Calculated properties

According to SevenNet-0 (machine-learned potential), intermetallic FeCo2Ga3 [P4/mmm] has a volume of 12.2 Å³ per atom.
According to DFT (PBEsol), intermetallic CrNi3 [R-3m] has a volume of 10.6 Å³ per atom.